{"compound": "tetragonal TaRh", "space_group": "P4/mmm, #123", "method": "DFT-r2SCAN", "volume [Å³/atom]": 15.7}
{"compound": "BaCuSbSe3", "space_group": "P21/m", "method": "PET-MAD-S 1.6 (machine-learned potential)", "lowest optical phonon at the zone centre (negative if imaginary) [cm⁻¹]": 30.72}